According to HSE06 hybrid DFT, Ag1 Ba2 O4 (space group I4/mmm) has a calculated band-gap energy of 0.00 eV.
At the AK13 level, ordered Sc$_{0.5}$Ga$_{0.5}$N (space group P-3m1) (lattice parameters set to ScAlN$_2$ values) shows a calculated band-gap energy of 1.11 eV.
According to HSE06 hybrid DFT, potassium tellurate (space group I4/mmm) (lattice parameters set to Rb$_2$TeO$_4$ values) has a calculated band-gap energy of 2.68 eV.
According to TPSS, H4 Pd1 Rb2 (space group P4$_2$/mnm) has a calculated band-gap energy of 3.30 eV.